Relaxed structures from a DFT study of Mo on Al's site in Ga7AlAs8 (F-43m)

They can include metastable forms and reference structures, such as a clean host or a free molecule. Learned potentials proposed many of the starting structures, and made any amorphous part.

A periodic cell (Al3As32Ga28Mo, charge +3), relaxed in r2SCAN with forces of up to 0.15 eV/Å left:
64
Lattice="0 11.3396 0 -11.3396 0 0 0 0 11.3396" pbc="T T T"
As -7.092 1.418 1.411
As -1.412 1.415 1.412
As -9.918 4.244 1.41
As -4.256 4.248 1.393
As -7.088 7.081 1.392
As -1.421 7.101 1.419
As -9.922 9.925 1.41
As -4.235 9.914 1.418
Ga -8.51 0.008 2.812
Ga -2.822 0.005 2.821
Ga -11.329 2.828 2.811
Ga -5.615 2.794 2.792
Ga -2.774 5.6 2.772
Ga -8.542 5.721 2.791
Ga -11.329 8.514 2.821
Ga -5.737 8.562 2.772
As -9.921 1.417 4.241
As -7.076 4.26 4.224
As -1.421 9.915 4.234
As -4.253 1.398 4.253
As -1.393 4.249 4.253
As -4.346 6.988 4.346
As -9.937 7.083 4.253
As -7.088 9.945 4.252
Ga -2.791 2.794 5.613
Ga -8.539 8.543 5.613
Al -11.332 0.001 5.671
Ga -5.671 0.006 5.67
Ga -8.525 2.809 5.701
Mo -5.714 5.623 5.712
Ga -11.33 5.665 5.669
Ga -2.772 8.563 5.737
As -7.09 1.402 7.089
As -1.412 1.418 7.091
As -9.934 4.245 7.087
As -4.225 4.261 7.073
As -7.075 7.109 7.075
As -1.391 7.081 7.087
As -9.916 9.922 7.091
As -4.254 9.944 7.087
Ga -8.511 0.003 8.511
Ga -2.812 0.008 8.51
Ga -11.334 2.826 8.511
Ga -5.701 2.808 8.524
Ga -8.527 5.632 8.525
Ga -2.791 5.721 8.54
Ga -11.329 8.524 8.509
Ga -5.613 8.543 8.54
As -9.927 1.41 9.926
As -4.241 1.417 9.921
As -7.088 4.246 9.932
As -1.413 4.245 9.917
As -9.918 7.094 9.918
As -4.253 7.081 9.936
As -7.092 9.922 9.915
As -1.41 9.926 9.922
Ga -11.338 0 11.338
Al -5.672 0.002 11.333
Ga -8.51 2.826 11.332
Ga -2.812 2.829 11.329
Al -11.333 5.666 11.333
Ga -5.671 5.665 11.33
Ga -8.509 8.524 11.328
Ga -2.821 8.515 11.327

A periodic cell (Al3As32Ga28Mo, charge +1, atomic moments summing to 1.7 μB), relaxed in r2SCAN with forces of up to 0.11 eV/Å left:
64
Lattice="0 11.3396 0 -11.3396 0 0 0 0 11.3396" pbc="T T T"
Al -0.006 5.675 0.005
Ga -2.825 8.511 -0.001
Al -5.66 11.329 0.005
As -7.087 1.416 1.407
As -1.412 1.415 1.412
As -9.921 4.247 1.407
As -4.244 4.253 1.4
As -7.083 7.092 1.402
As -1.42 7.094 1.419
As -9.92 9.924 1.411
As -4.242 9.916 1.42
Ga -8.505 0.006 2.824
Ga -11.331 2.831 2.825
Ga -5.634 2.817 2.804
Ga -2.819 5.65 2.818
Ga -8.52 5.699 2.805
Ga -5.687 8.517 2.82
Ga 0 8.511 2.824
Ga -2.825 11.336 2.825
As -9.929 1.407 4.246
As -4.247 1.407 4.246
As -7.104 4.231 4.216
As -1.401 4.253 4.243
As -9.929 7.088 4.246
As -7.084 9.935 4.244
As -1.421 9.915 4.242
As -4.268 7.068 4.268
Ga -2.806 2.817 5.633
Ga -8.52 8.529 5.633
Ga -5.667 0.001 5.666
Ga -8.526 2.81 5.68
Mo -5.699 5.636 5.696
Ga -11.335 5.669 5.667
Ga -2.82 8.517 5.687
Al -0.006 11.329 5.66
As -7.085 1.411 7.083
As -1.408 1.416 7.086
As -4.218 4.233 7.102
As -9.924 4.251 7.084
As -7.102 7.117 7.102
As -1.401 7.092 7.083
As -9.92 9.928 7.086
As -4.244 9.935 7.084
Ga -8.504 0.003 8.503
Ga -2.825 0.006 8.505
Ga -11.333 2.832 8.503
Ga -5.681 2.81 8.524
Ga -8.525 5.655 8.525
Ga -2.805 5.7 8.519
Ga -11.33 8.511 8.504
Ga -5.634 8.529 8.52
As -9.921 1.414 9.92
As -4.247 1.408 9.928
As -1.409 4.248 9.92
As -7.084 4.251 9.924
As -9.928 7.089 9.928
As -4.246 7.088 9.928
As -7.087 9.927 9.919
As -1.412 9.924 9.919
Ga -11.336 0 11.335
Ga -8.504 2.832 11.331
Ga -2.825 2.831 11.331
Ga -5.668 5.67 11.334
Ga -8.505 8.511 11.33

A periodic cell (Al3As32Ga28Mo, charge -1), relaxed in r2SCAN with forces of up to 0.14 eV/Å left:
64
Lattice="0 11.3396 0 -11.3396 0 0 0 0 11.3396" pbc="T T T"
Ga -11.338 -0.001 0
Ga -5.665 5.67 0
As -7.083 1.408 1.4
As -1.416 1.418 1.416
As -4.246 4.248 1.414
As -9.927 4.253 1.402
As -7.086 7.089 1.417
As -1.406 7.09 1.405
As -9.918 9.92 1.414
As -4.246 9.928 1.407
Ga -8.499 0.004 2.83
Ga -11.332 2.837 2.832
Ga -5.68 2.83 2.834
Ga -8.504 5.655 2.836
Ga -2.827 5.68 2.826
Ga -11.338 8.505 2.831
Ga -5.656 8.509 2.829
Ga -2.833 11.337 2.832
As -9.925 1.41 4.248
As -4.248 1.411 4.247
As -1.414 4.248 4.244
As -9.925 7.089 4.246
As -4.251 7.084 4.25
As -7.09 9.923 4.244
As -1.409 9.928 4.246
As -7.072 4.262 4.269
Ga -8.506 2.831 5.657
Ga -2.833 2.829 5.678
Mo -5.669 5.67 5.671
Ga 0 5.67 5.664
Ga -8.506 8.501 5.678
Ga -2.83 8.508 5.657
Al -11.337 11.336 5.662
Ga -5.667 11.335 5.665
As -7.085 1.414 7.084
As -1.401 1.407 7.084
As -9.924 4.25 7.086
As -4.267 4.26 7.07
As -7.077 7.069 7.073
As -1.415 7.088 7.085
As -9.927 9.933 7.085
As -4.246 9.923 7.088
Ga -8.499 0.002 8.499
Ga -2.831 0.003 8.499
Ga -11.334 2.835 8.501
Ga -5.658 2.831 8.505
Ga -8.506 5.678 8.506
Ga -2.838 5.657 8.502
Ga -11.335 8.503 8.496
Ga -5.678 8.499 8.503
As -9.921 1.413 9.919
As -4.248 1.412 9.924
As -7.087 4.248 9.925
As -1.405 4.253 9.924
As -9.924 7.09 9.924
As -4.246 7.089 9.925
As -7.084 9.931 9.924
As -1.413 9.921 9.918
Ga -8.503 2.833 11.334
Ga -2.832 2.837 11.333
Al -11.337 5.673 11.334
Ga -8.497 8.503 11.335
Ga -2.83 8.506 11.337
Al -5.662 11.336 11.334

A periodic cell (Al3As32Ga28Mo, charge -1, atomic moments summing to 1.6 μB), relaxed in r2SCAN with forces of up to 0.11 eV/Å left:
64
Lattice="0 11.3396 0 -11.3396 0 0 0 0 11.3396" pbc="T T T"
Ga -8.5 2.834 0.003
Ga -2.833 8.504 0
As -7.085 1.404 1.411
As -1.415 1.422 1.413
As -4.254 4.249 1.422
As -9.923 4.252 1.415
As -7.081 7.092 1.418
As -1.399 7.09 1.399
As -9.918 9.918 1.414
As -4.243 9.939 1.398
Ga -2.828 0.001 2.827
Ga -5.683 2.831 2.849
Ga -0.002 2.835 2.839
Ga -8.499 5.671 2.84
Ga -2.807 5.671 2.812
Ga -11.338 8.505 2.831
Ga -5.662 8.538 2.816
Ga -8.507 11.335 2.837
As -9.94 1.398 4.24
As -4.248 1.405 4.248
As -9.925 7.087 4.248
As -4.176 7.163 4.175
As -1.398 9.939 4.241
As -1.425 4.243 4.258
As -7.101 4.251 4.297
As -7.097 9.915 4.258
Mo -5.605 5.702 5.588
Ga -8.524 2.815 5.658
Ga -2.856 2.832 5.698
Ga 0.001 5.665 5.667
Ga -8.495 8.476 5.702
Ga -2.814 8.534 5.658
Al -11.336 11.336 5.661
Ga -5.672 11.337 5.669
As -7.087 1.421 7.087
As -1.407 1.403 7.086
As -9.922 4.246 7.087
As -4.307 4.267 7.093
As -7.056 7.013 7.066
As -1.417 7.092 7.082
As -9.925 9.931 7.085
As -4.253 9.919 7.09
Ga -8.503 0.004 8.501
Ga -5.658 2.821 8.518
Ga 0 2.832 8.501
Ga -8.508 5.671 8.507
Ga -2.841 5.668 8.495
Ga -11.334 8.505 8.502
Ga -5.687 8.483 8.494
Ga -2.835 11.336 8.506
As -9.923 1.415 9.925
As -4.242 1.4 9.934
As -7.089 4.245 9.921
As -1.413 4.252 9.92
As -9.926 7.092 9.924
As -4.247 7.086 9.923
As -7.085 9.929 9.92
As -1.417 9.917 9.919
Ga -2.839 2.835 11.338
Al -11.332 5.676 11.331
Ga -5.669 5.666 11.337
Ga -8.502 8.503 11.332
Al -5.661 11.338 11.333
Ga 0 11.336 11.338

A periodic cell (Al3As32Ga28Mo, charge -3), relaxed in r2SCAN with forces of up to 0.15 eV/Å left:
64
Lattice="0 11.3396 0 -11.3396 0 0 0 0 11.3396" pbc="T T T"
Ga -8.5 2.835 0.001
Ga -2.836 2.829 0.008
Ga -5.672 5.665 0
Ga -8.506 8.5 0.008
Ga -2.839 8.497 0.009
As -7.08 1.402 1.401
As -1.42 1.41 1.421
As -4.263 4.232 1.424
As -9.933 4.255 1.401
As -7.104 7.073 1.425
As -1.396 7.079 1.395
As -9.925 9.915 1.42
As -4.257 9.94 1.396
Ga -0.009 2.83 2.836
Ga -2.815 5.647 2.811
Ga -5.688 8.52 2.812
Ga -0.009 8.497 2.839
Ga -8.506 11.327 2.835
Ga -2.839 11.328 2.84
Ga -5.724 2.843 2.885
Ga -8.493 5.612 2.886
As -4.117 7.217 4.112
As -9.925 1.41 4.221
As -4.247 1.408 4.248
As -9.928 7.09 4.247
As -1.427 4.233 4.262
As -7.103 9.909 4.261
As -1.395 9.94 4.257
As -7.022 4.314 4.377
Mo -5.535 5.802 5.537
Ga -8.499 2.838 5.637
Al -11.323 0.012 5.654
Ga -2.885 2.843 5.725
Ga -0.001 5.664 5.67
Ga -8.491 8.451 5.725
Ga -2.815 8.52 5.683
Ga -5.672 11.334 5.671
As -4.377 4.312 7.024
As -7.024 6.959 7.025
As -7.086 1.425 7.086
As -1.401 1.401 7.081
As -9.912 4.248 7.087
As -1.427 7.074 7.1
As -9.933 9.935 7.081
As -4.261 9.909 7.1
Ga -5.638 2.836 8.499
Ga -0.002 2.836 8.5
Ga -2.885 5.614 8.49
Ga -8.5 5.696 8.499
Ga -5.723 8.452 8.491
Ga -0.009 8.499 8.504
Ga -8.5 11.336 8.499
Ga -2.837 11.326 8.505
As -9.92 1.417 9.919
As -4.223 1.41 9.925
As -7.088 4.247 9.912
As -1.403 4.256 9.932
As -9.925 7.113 9.924
As -4.246 7.09 9.928
As -7.081 9.934 9.932
As -1.42 9.915 9.924
Al -5.654 0.011 11.323
Al -11.323 5.682 11.322
Ga 0.001 11.337 11.338

A periodic cell (Al3As32Ga28Mo, charge -2, atomic moments summing to 0.7 μB), relaxed in r2SCAN:
64
Lattice="0 11.3396 0 -11.3396 0 0 0 0 11.3396" pbc="T T T"
Ga -2.836 2.836 0.001
Ga -5.67 5.667 0.001
Ga -8.501 8.501 0.001
Ga -2.834 8.502 -0.001
As -7.082 1.405 1.401
As -1.416 1.418 1.415
As -4.255 4.243 1.424
As -9.931 4.254 1.401
As -7.094 7.081 1.424
As -1.399 7.089 1.399
As -9.918 9.92 1.417
As -4.247 9.937 1.399
Ga -0.002 2.836 2.835
Ga -2.819 5.676 2.817
Ga -5.661 8.518 2.817
Ga 0 8.503 2.833
Ga -8.5 11.335 2.836
Ga -2.833 11.337 2.833
Ga -5.704 2.837 2.862
Ga -8.499 5.629 2.862
As -9.929 1.408 4.234
As -4.248 1.409 4.247
As -9.927 7.087 4.246
As -4.188 7.149 4.187
As -1.4 9.937 4.247
As -1.425 4.243 4.254
As -7.052 4.282 4.326
As -7.093 9.91 4.255
Ga -8.504 2.833 5.646
Mo -5.606 5.729 5.606
Al -11.331 0.004 5.656
Ga -2.862 2.837 5.704
Ga -0.002 5.667 5.668
Ga -8.499 8.471 5.704
Ga -2.818 8.518 5.661
Ga -5.67 11.335 5.669
As -7.086 1.422 7.086
As -1.401 1.405 7.081
As -9.915 4.25 7.085
As -4.327 4.282 7.052
As -7.053 7.008 7.052
As -1.424 7.08 7.093
As -9.93 9.933 7.082
As -4.256 9.911 7.092
Ga -8.499 -0.001 8.498
Ga -11.336 2.837 8.498
Ga -5.647 2.832 8.503
Ga -2.863 5.63 8.498
Ga -8.504 5.688 8.503
Ga -5.704 8.471 8.498
Ga -0.002 8.5 8.5
Ga -2.837 11.335 8.499
As -9.919 1.417 9.919
As -4.235 1.407 9.928
As -7.086 4.25 9.914
As -1.402 4.253 9.93
As -9.928 7.101 9.928
As -4.246 7.087 9.927
As -7.082 9.932 9.928
As -1.418 9.92 9.917
Al -5.657 0.003 11.33
Ga -8.498 2.838 11.336
Al -11.331 5.679 11.33
Ga -11.337 11.338 11.336

A periodic cell (Al3As32Ga28Mo, atomic moments summing to 0.9 μB), relaxed in r2SCAN with forces of up to 0.12 eV/Å left:
64
Lattice="0 11.3396 0 -11.3396 0 0 0 0 11.3396" pbc="T T T"
Al -0.001 5.672 0
Ga -2.829 8.507 0.001
As -7.085 1.416 1.41
As -1.418 1.417 1.41
As -9.927 4.248 1.406
As -4.243 4.255 1.41
As -7.086 7.088 1.412
As -1.411 7.09 1.411
As -9.915 9.922 1.412
As -4.248 9.923 1.413
Ga -8.501 0.004 2.832
Ga -11.335 2.831 2.828
Ga -5.646 2.822 2.82
Ga -8.514 5.673 2.824
Ga -2.821 5.67 2.828
Ga -11.338 8.51 2.826
Ga -5.674 8.513 2.824
Ga -2.828 11.336 2.828
As -9.93 1.407 4.247
As -4.244 1.41 4.248
As -7.091 4.232 4.24
As -1.408 4.248 4.244
As -9.927 7.091 4.245
As -7.088 9.924 4.248
As -1.412 9.923 4.244
As -4.259 7.077 4.259
Ga -8.518 2.817 5.666
Ga -2.82 2.826 5.666
Mo -5.693 5.653 5.675
Ga 0 5.672 5.664
Ga -8.512 8.511 5.668
Ga -2.824 8.508 5.664
Ga -5.666 11.337 5.663
Al -0.003 11.332 5.66
As -7.086 1.409 7.082
As -1.401 1.412 7.086
As -9.925 4.253 7.082
As -4.243 4.255 7.083
As -7.083 7.092 7.098
As -1.408 7.093 7.087
As -9.927 9.932 7.086
As -4.242 9.927 7.081
Ga -8.503 0.002 8.5
Ga -2.828 0.006 8.499
Ga -11.328 2.834 8.501
Ga -5.678 2.827 8.508
Ga -8.517 5.669 8.515
Ga -2.82 5.674 8.508
Ga -11.333 8.509 8.503
Ga -5.645 8.516 8.512
As -9.921 1.413 9.923
As -4.251 1.416 9.917
As -1.403 4.249 9.921
As -7.086 4.254 9.925
As -9.929 7.088 9.927
As -4.244 7.087 9.925
As -7.085 9.926 9.917
As -1.417 9.923 9.92
Ga -8.502 2.835 11.334
Ga -2.831 2.837 11.328
Ga -5.666 5.672 11.338
Ga -8.499 8.504 11.331
Ga -11.338 11.337 11.338
Al -5.663 11.337 11.336

A periodic cell (Al3As32Ga28Mo, atomic moments summing to 2.4 μB), relaxed in r2SCAN with forces of up to 0.11 eV/Å left:
64
Lattice="0 11.3396 0 -11.3396 0 0 0 0 11.3396" pbc="T T T"
Ga -8.504 2.832 0
Al -5.661 11.335 -0.001
As -7.085 1.413 1.414
As -1.412 1.42 1.413
As -9.922 4.25 1.413
As -4.246 4.253 1.412
As -7.083 7.089 1.412
As -1.399 7.097 1.399
As -9.916 9.923 1.414
As -4.24 9.936 1.4
Ga -8.505 0.002 2.834
Ga -2.826 0 2.825
Ga -11.334 2.83 2.834
Ga -5.659 2.833 2.831
Ga -8.503 5.676 2.831
Ga -2.803 5.674 2.801
Ga -11.337 8.511 2.825
Ga -5.662 8.531 2.803
As -9.937 1.398 4.246
As -4.247 1.409 4.247
As -1.413 4.254 4.246
As -9.927 7.088 4.247
As -4.183 7.152 4.18
As -7.082 9.922 4.246
As -1.402 9.935 4.24
As -7.112 4.224 4.278
Mo -5.635 5.7 5.635
Ga -5.67 0 5.668
Ga -8.53 2.805 5.674
Ga -2.831 2.834 5.659
Ga -11.336 5.666 5.669
Ga -8.503 8.504 5.659
Ga -2.805 8.53 5.661
Al 0 11.334 5.661
As -7.091 1.41 7.089
As -1.415 1.413 7.085
As -9.925 4.246 7.089
As -4.279 4.224 7.112
As -7.111 7.057 7.111
As -1.413 7.089 7.082
As -9.922 9.921 7.086
As -4.247 9.923 7.081
Ga -2.835 0.001 8.505
Ga -5.677 2.805 8.529
Ga -0.001 2.832 8.503
Ga -8.53 5.661 8.529
Ga -2.831 5.677 8.502
Ga -11.335 8.502 8.505
Ga -5.658 8.504 8.502
Ga -8.505 11.336 8.504
As -9.923 1.414 9.922
As -4.247 1.399 9.936
As -7.09 4.246 9.924
As -1.415 4.249 9.921
As -9.936 7.089 9.936
As -4.247 7.088 9.928
As -7.086 9.921 9.921
As -1.413 9.924 9.916
Ga -2.834 2.829 11.334
Ga -5.67 5.666 11.335
Al 0 5.674 11.338
Ga -8.507 8.503 11.334
Ga -2.825 8.511 11.336
Ga -11.338 11.338 11.337

A periodic cell (Al3As32Ga28Mo, charge +2, atomic moments summing to 1.1 μB), relaxed in r2SCAN with forces of up to 0.14 eV/Å left:
64
Lattice="0 11.3396 0 -11.3396 0 0 0 0 11.3396" pbc="T T T"
As -7.08 1.418 1.397
As -1.406 1.414 1.409
As -9.915 4.25 1.396
As -4.236 4.252 1.39
As -7.081 7.093 1.395
As -1.416 7.096 1.414
As -9.92 9.927 1.408
As -4.234 9.916 1.414
Ga -8.497 0.012 2.813
Ga -2.824 0.01 2.824
Ga -11.318 2.834 2.813
Ga -5.625 2.816 2.788
Ga -2.798 5.648 2.81
Ga -8.512 5.695 2.792
Ga -11.325 8.508 2.822
Ga -5.687 8.54 2.808
As -9.917 1.412 4.234
As -4.251 1.412 4.24
As -7.08 4.246 4.204
As -1.387 4.251 4.234
As -9.919 7.077 4.236
As -7.081 9.943 4.236
As -1.416 9.915 4.225
As -4.286 7.04 4.26
Ga -2.794 2.816 5.613
Ga -8.517 8.533 5.614
Al -11.328 0.003 5.66
Ga -5.662 0.008 5.664
Ga -8.513 2.821 5.682
Mo -5.692 5.642 5.696
Ga -11.325 5.673 5.663
Ga -2.797 8.54 5.692
As -7.086 1.407 7.082
As -1.411 1.417 7.078
As -9.923 4.248 7.083
As -4.218 4.237 7.09
As -7.096 7.109 7.096
As -1.396 7.091 7.074
As -9.913 9.919 7.079
As -4.242 9.937 7.074
Ga -8.501 0.002 8.501
Ga -2.815 0.006 8.501
Ga -11.332 2.834 8.5
Ga -5.675 2.811 8.52
Ga -8.526 5.663 8.524
Ga -2.796 5.699 8.511
Ga -11.328 8.521 8.501
Ga -5.624 8.532 8.516
As -9.917 1.417 9.909
As -4.239 1.408 9.92
As -7.081 4.252 9.916
As -1.406 4.25 9.914
As -9.927 7.095 9.924
As -4.241 7.081 9.916
As -7.082 9.922 9.911
As -1.408 9.926 9.918
Ga -11.329 0.006 11.329
Ga -8.499 2.834 11.325
Ga -2.81 2.83 11.323
Ga -5.658 5.678 11.33
Al 0.001 5.675 11.338
Ga -8.503 8.523 11.326
Ga -2.82 8.512 11.334
Al -5.658 11.335 11.334

A periodic cell (Al7As64Ga56Mo, charge +1, atomic moments summing to 1.7 μB), relaxed in r2SCAN:
128
Lattice="-11.3396 0 11.3396 0 11.3396 11.3396 -11.3396 11.3396 0" pbc="T T T"
Ga 0.001 0 -0.001
Ga -2.838 2.838 0.004
Ga -5.669 5.669 0.009
Ga -8.501 8.5 0.006
As -1.415 1.418 1.415
As -4.253 4.254 1.424
As -7.084 7.085 1.423
As -9.919 9.925 1.417
Ga -2.837 0.008 2.837
Ga -0.005 2.838 2.839
Ga -11.33 8.501 2.837
Ga -8.499 11.335 2.839
As -12.75 9.928 4.241
As -9.926 12.753 4.247
As -4.254 1.423 4.254
As -7.084 4.255 4.253
As -1.423 4.254 4.253
As -9.914 7.085 4.254
As -4.254 7.085 4.254
As -7.084 9.915 4.253
Ga -5.669 0.008 5.67
Ga -11.329 5.668 5.668
Al -5.669 5.669 5.669
Ga -0.009 5.669 5.67
Ga -14.15 8.527 5.689
Ga -8.503 8.504 5.676
Al -11.339 11.339 5.676
Ga -5.668 11.329 5.668
Ga -14.174 14.175 5.676
Ga -8.523 14.154 5.691
As -7.085 1.423 7.085
As -9.914 4.253 7.085
As -4.253 4.255 7.084
As -12.746 7.087 7.085
As -7.084 7.085 7.084
As -1.423 7.085 7.085
As -15.591 9.93 7.088
As -9.923 9.924 7.087
As -4.253 9.915 7.085
As -7.086 12.746 7.086
As -12.753 12.755 7.086
As -9.929 15.592 7.088
Ga -8.501 0.007 8.501
Ga -11.334 2.838 8.5
Ga -14.151 5.694 8.527
Ga -8.503 5.677 8.503
Ga -16.99 8.528 8.528
Ga -11.333 8.51 8.509
Ga -5.676 8.504 8.503
Ga -0.006 8.5 8.501
Ga -14.167 11.345 8.509
Ga -8.509 11.333 8.509
Ga -2.839 11.335 8.499
Ga -17.001 14.175 8.503
Ga -11.344 14.169 8.509
Ga -5.692 14.154 8.523
Ga -14.174 17.002 8.503
Ga -8.525 16.99 8.525
As -9.923 1.418 9.923
As -12.751 4.245 9.927
As -7.085 4.253 9.915
As -15.593 7.088 9.931
As -9.922 7.089 9.923
As -4.254 7.085 9.915
As -18.436 9.93 9.93
As -12.755 9.922 9.923
As -7.087 9.924 9.923
As -1.416 9.925 9.919
As -15.589 12.756 9.923
As -9.922 12.755 9.923
As -4.246 12.753 9.925
As -12.753 15.592 9.923
As -7.088 15.593 9.929
As -9.928 18.433 9.928
Ga -8.5 2.838 11.333
Al -11.338 5.679 11.338
Ga -5.668 5.668 11.329
Ga -14.169 8.509 11.344
Ga -8.508 8.51 11.334
Ga -2.837 8.501 11.33
Al -17 11.341 11.338
Ga -11.338 11.339 11.338
Al -5.676 11.339 11.338
Ga -14.166 14.169 11.333
Ga -8.509 14.169 11.344
Al -11.34 17.003 11.34
As -7.085 7.087 12.746
As -4.24 9.928 12.75
As -15.589 15.591 12.749
As -9.928 4.244 12.75
As -12.754 7.088 12.754
As -15.59 9.924 12.754
As -9.923 9.922 12.756
As -18.432 12.752 12.751
As -12.755 12.754 12.755
As -7.086 12.755 12.753
As -9.923 15.592 12.753
As -12.751 18.437 12.752
Ga -8.528 5.693 14.15
Ga -5.689 8.529 14.149
Ga -14.174 5.677 14.174
Ga -17 8.504 14.174
Ga -11.344 8.509 14.169
Ga -14.168 11.332 14.167
Ga -8.508 11.345 14.168
Ga -16.987 14.153 14.153
Ga -11.332 14.169 14.166
Ga -5.676 14.175 14.174
Ga -14.152 16.989 14.152
Ga -8.503 17.003 14.174
As -9.931 7.088 15.593
As -12.754 9.924 15.59
As -7.088 9.931 15.591
As -15.59 12.747 15.59
As -9.923 12.756 15.589
As -18.436 15.586 15.58
As -12.748 15.591 15.589
As -15.584 18.437 15.583
Ga -14.173 8.504 17.001
Ga -8.528 8.529 16.99
Al -11.339 11.341 17
Ga -14.153 14.153 16.986
Ga -8.502 14.175 17.001
Mo -17.009 17.005 17.009
As -9.93 9.93 18.436
As -12.751 12.752 18.432
As -15.581 15.585 18.436
As -18.433 18.437 18.432

A periodic cell (Al7As64Ga56Mo, charge -1), relaxed in r2SCAN:
128
Lattice="-11.3396 0 11.3396 0 11.3396 11.3396 -11.3396 11.3396 0" pbc="T T T"
As -1.42 1.415 1.419
As -4.255 4.25 1.417
As -7.09 7.084 1.415
As -9.925 9.92 1.421
Ga -2.836 5.667 2.836
Ga -5.674 8.503 2.835
Ga -8.508 11.343 2.835
Ga -11.337 14.171 2.835
As -4.256 1.411 4.255
As -7.09 4.25 4.255
As -1.417 4.25 4.255
As -9.929 7.084 4.255
As -4.257 7.084 4.256
As -12.755 9.926 4.256
As -7.09 9.923 4.255
As -9.934 12.747 4.257
Al -5.672 5.665 5.672
Ga -8.509 8.503 5.672
Ga -2.836 8.504 5.673
Al -11.343 11.335 5.672
Ga -14.176 14.17 5.672
As -7.09 1.411 7.089
As -4.256 4.25 7.09
As -9.928 4.25 7.09
As -12.763 7.086 7.093
As -7.088 7.083 7.087
As -1.416 7.084 7.089
As -15.591 9.919 7.093
As -9.926 9.921 7.091
As -4.256 9.923 7.089
As -12.757 12.753 7.089
As -7.092 12.758 7.092
As -9.923 15.587 7.091
Ga -8.509 5.668 8.508
Ga -11.344 8.498 8.502
Ga -5.673 8.504 8.509
Ga -14.18 11.337 8.504
Ga -8.504 11.34 8.502
Ga -2.836 11.343 8.508
Ga -17.013 14.17 8.509
Ga -11.34 14.176 8.504
Ga -14.175 17.007 8.509
Ga -11.338 19.845 8.509
As -9.925 1.417 9.925
As -12.753 4.253 9.931
As -7.09 4.251 9.928
As -15.592 7.086 9.92
As -9.927 7.085 9.926
As -4.256 7.084 9.928
As -18.427 9.926 9.93
As -12.761 9.918 9.924
As -7.092 9.921 9.925
As -1.422 9.92 9.924
As -4.259 12.746 9.933
As -15.595 12.753 9.928
As -9.925 12.754 9.925
As -12.759 15.589 9.926
As -7.091 15.587 9.921
As -9.933 18.423 9.932
Al -11.342 5.667 11.342
Ga -14.182 8.498 11.34
Ga -8.504 8.498 11.343
Al -17.012 11.335 11.342
Ga -11.343 11.335 11.342
Al -5.673 11.335 11.342
Ga -0.003 11.338 11.341
Ga -19.848 14.171 11.347
Ga -14.181 14.176 11.345
Ga -8.504 14.176 11.339
Ga -2.836 14.17 11.336
Al -11.343 17.007 11.342
Ga -14.176 19.844 11.347
Ga -8.509 19.845 11.337
Ga -17.013 17.007 11.353
As -9.931 4.253 12.753
As -12.759 7.085 12.757
As -7.094 7.087 12.761
As -15.594 9.92 12.759
As -9.924 9.919 12.761
As -4.258 9.925 12.755
As -18.426 12.748 12.752
As -12.76 12.754 12.76
As -7.09 12.753 12.756
As -15.594 15.587 12.762
As -9.926 15.588 12.758
As -12.754 18.422 12.753
Ga -11.342 8.498 14.181
Ga -14.183 11.34 14.182
Ga -8.504 11.337 14.18
Ga -17.03 14.177 14.181
Ga -11.346 14.177 14.181
Ga -5.673 14.17 14.175
Ga -19.843 16.991 14.18
Ga -14.181 17.023 14.18
Ga -8.51 17.007 14.175
Ga -16.998 19.839 14.181
Ga -11.348 19.844 14.175
Ga -14.175 22.673 14.174
As -9.922 7.087 15.591
As -12.76 9.921 15.593
As -7.094 9.919 15.591
As -15.594 12.759 15.593
As -9.929 12.753 15.594
As -18.416 15.605 15.612
As -12.764 15.587 15.594
As -15.61 18.41 15.61
Ga -17.012 11.348 17.012
Al -11.342 11.335 17.011
Ga -19.846 14.174 16.995
Ga -14.183 14.177 17.03
Ga -8.51 14.17 17.012
Ga -22.671 17.007 17.011
Mo -17.012 17.005 17.009
Ga -11.353 17.007 17.012
Ga -19.842 19.838 17.027
Ga -14.181 19.839 16.997
Ga -17.012 22.666 17.012
As -9.93 9.925 18.426
As -12.752 12.748 18.424
As -15.613 15.607 18.414
As -18.413 18.405 18.413
Ga -16.995 14.175 19.844
Ga -11.348 14.17 19.848
Ga -19.845 17.023 19.844
Ga -14.181 16.99 19.843
Ga -17.028 19.838 19.841
Ga -19.85 22.672 19.849
Ga -17.011 17.006 22.67
